Task: estimate the HSE06 hybrid DFT result for Al1 F6 Li1 Rb2 (space group #225).
Answer: density ρ 3.928 g/cc, mean nearest-neighbor separation 2.086 angstrom, cell parameter a 8.139 angstrom and average Al-site bond length (6 nearest neighbors) 1.836 angstrom

Task: estimate the DFT (PBEsol) result for Sn2AlTaO6 (space group R-3).
Answer: density ρ 7.612 g/cc, mean nearest-neighbor separation 2.060 angstrom, cell parameter a 5.523 angstrom, c 13.41 angstrom and average Sn-site bond length (12 nearest neighbors) 2.759 angstrom